{"formula": "brannerite-type MgV2O6", "sg": "C2/m", "case": "N on O's site, site 4i at 0.31 0 0.44", "xc": "HSE06 hybrid DFT", "(+2/+3) charge transition level above the VBM [eV]": 1.89, "(+2/+3) charge transition level below the CBM [eV]": 2.26}